According to PET-MAD, in a cluster expansion on structures that the potential relaxed and DFT didn't, orthorhombic TiWB$_2$ (space group Amm2, no. 38) (pair: Ti W) (remark: not scaled to DFT) has an E$_{ord}$ (MLIP-CE, scaled to DFT) of 31 meV atom⁻¹. At the PET-MAD, in a cluster expansion on structures that the potential relaxed and DFT didn't level, rhombohedral SbAsTeSe$_2$ (space group R3m, no. 160) (pair: As Sb) (remark: not scaled to DFT) shows an E$_{ord}$ (MLIP-CE, scaled to DFT) of 9 meV atom⁻¹.